First-principles data

[DFT-HSE06] ordered CaMg0.5Hg0.5As2 (I-4m2) (remark: doubtful: it includes the strain energy of another functional's geometry): formation enthalpy = -0.7 eV/atom
[MACE-MPA-0 (machine-learned potential)] PbGe5 (P21/m): formation enthalpy = 0.1 eV/atom
[DFT-PBEsol] Nb-V-Au compound Nb2VAu2 (I4/mmm): formation enthalpy = -0.1 eV/atom
[DFT (LDA)] Pb3Sn3S2Te4 (P4mm) (remark: doubtful: it includes the strain energy of another functional's geometry): formation enthalpy = -0.3 eV/atom
[DFT-HSE06] Cs2AuIrCl6 (Fm-3m): formation enthalpy = -1.1 eV/atom
[PET-OMat-S (machine-learned potential)] Ni-Cu-In compound Ni5CuIn9 (P31m): formation enthalpy = -0.1 eV/atom
[DFT-PBEsol] SrLa2ZrO6 (strontium lanthanum zirconium oxide) (R-3): formation enthalpy = -3.4 eV/atom
[SevenNet-0 (machine-learned potential)] Ni-Pt-Ir compound NiPtIr6 (P4/nmm): formation enthalpy = 0.0 eV/atom
[MACE-MPA-0 (machine-learned potential)] CuInSnTe4 (copper indium tin telluride) (I-4): formation enthalpy = -0.2 eV/atom
[DFT-PBEsol] Co-Ru compound CoRu (P-3m1): formation enthalpy = 0.3 eV/atom
[DFT-HSE06] Hf4NbSe5Te5 (P3m1) (remark: doubtful: it includes the strain energy of another functional's geometry): formation enthalpy = -1.1 eV/atom
[SevenNet-0 (machine-learned potential)] ordered Hf3Co2Si1.5Ge1.5 (Amm2): formation enthalpy = -0.8 eV/atom
[DFT-r2SCAN] Ba4PtAu (C2/m): formation enthalpy = -0.6 eV/atom
[DFT-PBEsol] TiNi2Si3 (titanium nickel silicide) (R3m): formation enthalpy = -0.6 eV/atom
[DFT-PBEsol] ordered In2.5Ga0.5NAs2 (Cm): formation enthalpy = 0.0 eV/atom
[DFT-HSE06] Ca2NiPtO6 (P-3m1) (remark: doubtful: it includes the strain energy of another functional's geometry): formation enthalpy = -1.6 eV/atom